DFT results

At the PET-OMAD-S (machine-learned potential) level, Pt2CdSn [P-6m2, #187] shows an elastic constant C44 of 53.66 GPa and a Poisson's ratio (Hill average) of 0.398.
At the PET-OMAD-S (machine-learned potential) level, Cs4Tl3InI8 [P-3m1, #164] shows an elastic constant C44 of 9.49 GPa, a highest zone-centre vibration of the computed cell of 70.82 cm⁻¹, an energy of mixing from CsTlI2 and CsInI2 in the P-3m1 structure of -0.318 meV/atom, a Poisson's ratio (Hill average) of 0.346, a longitudinal speed of sound in a polycrystal of 1.890 km/s and a transverse speed of sound in a polycrystal of 0.918 km/s.
At the PET-OMAD-S (machine-learned potential) level, In6AlP5As2 [R3m, #160] shows an elastic constant C44 of 26.08 GPa.
At the EAM (force field) level, CoPt3Ni2 [P4/mmm, #123] shows an elastic constant C44 of 89.77 GPa, a Poisson's ratio (Hill average) of 0.376, a longitudinal speed of sound in a polycrystal of 4.253 km/s, a transverse speed of sound in a polycrystal of 1.897 km/s and an elastic Debye temperature of 273.1 K.